Computed values

A Pb substitutional on Al (Pb(Al)) (next to 6 Al and 6 Cr) in AlCrHfC (P-6m2) (1 of 8 replaced) was studied in r2SCAN+rVV10, where its density of states within about 0.4 eV of the Fermi level equals 0.348 states/eV per atom, its spin polarisation near the Fermi level equals 15.94 %, its net spin moment of the cell equals 15.38 μB and its largest spin moment on one atom equals 2.035 μB.
Within AM05, Pt3SrSi2 (P6_3/mmc) (remark: doubtful) is found to have a density of states within about 0.4 eV of the Fermi level of 0.424 states/eV per atom.